{"formula": "monoclinic C4H2N4S4", "sg": "C2/c, monoclinic", "xc": "rVV10", "m_e* [m_0]": 3.10}
{"formula": "orthorhombic As2Cs3Na6O12Sb", "sg": "I222, orthorhombic", "case": "shear strain of +1.5% between the [010] and [001] directions", "xc": "r2SCAN", "m_e* [m_0]": 0.53}
{"formula": "tetragonal ordered Sr0.5Ca0.5TiN2", "sg": "P4mm, tetragonal", "xc": "r2SCAN", "remark": "doubtful", "m_e* [m_0]": 0.31}
{"formula": "γ-tellurium dioxide", "sg": "P2_12_12_1, orthorhombic", "case": "-2% [001] uniaxial strain", "xc": "SG4", "m_e* [m_0]": 0.61}
{"formula": "monoclinic C4H7BrINTe2", "sg": "Cc, monoclinic", "case": "pressurized to 3 GPa", "xc": "r2SCAN", "m_e* [m_0]": 1.72}
{"formula": "orthorhombic potassium hydrosulfide", "sg": "Pmc2_1, orthorhombic", "xc": "PBEsol+D3(BJ)", "m_e* [m_0]": 0.50}
{"formula": "monoclinic ordered AgInS1.5Te0.5", "sg": "C2, monoclinic", "xc": "AM05", "m_e* [m_0]": 0.07}
{"formula": "rhombohedral B3BaLiN6Pb3", "sg": "R-3m, rhombohedral", "xc": "r2SCAN", "m_e* [m_0]": 0.43}
{"formula": "vacancy-ordered double perovskite rubidium hexachlorostannate", "sg": "Fm-3m, cubic", "xc": "BLYP", "m_e* [m_0]": 0.63}
{"formula": "orthorhombic BeMg3S3Te", "sg": "Amm2, orthorhombic", "xc": "r2SCAN", "m_e* [m_0]": 0.35}
{"formula": "rhombohedral IrLiO6Si2", "sg": "R3, rhombohedral", "xc": "HSE06", "m_e* [m_0]": 0.63}
{"formula": "tetragonal Fr2H4Ni", "sg": "I4/mmm, tetragonal", "xc": "LDA", "m_e* [m_0]": 0.51}
{"formula": "tetragonal BaBiFSe2", "sg": "P4/nmm, tetragonal", "case": "+1.5% [110] uniaxial strain", "xc": "PBEsol", "m_e* [m_0]": 0.14}
{"formula": "Cd3Mg2Te5", "sg": "R3m", "case": "+2.4% biaxial strain in the (0001) plane, other dimensions held", "xc": "LAK", "m_e* [m_0]": 0.14}
{"formula": "tetragonal ordered In0.5Al0.5BP2", "sg": "I-42m, tetragonal", "xc": "r2SCAN", "remark": "doubtful", "m_e* [m_0]": 0.54}
{"formula": "C4H8N10O8", "sg": "P-1", "xc": "rVV10", "remark": "doubtful", "m_e* [m_0]": 4.45}